{"formula": "CoSi2", "sg": "Fm-3m", "case": "cleavage through a sheet of Ti on Co sites in the (111) plane, fluorite-type structure, 2.05 Ti per nm² or 1 per 4 primitive cells of the plane, neutral cell, cut between atomic planes 1.53 Å apart, with Si outermost on both sides", "xc": "r2SCAN+rVV10 on r2SCAN geometries", "remark": "not checked against measurements", "change in the rigid work of separation per Ti atom (from the pure crystal's) [eV]": -0.70, "peak traction (in rigid separation, estimated at r2SCAN's peak opening) [GPa]": 30.5, "relative change in the peak traction (from the pure crystal's, estimated at r2SCAN's peak opening) [%]": -4.1}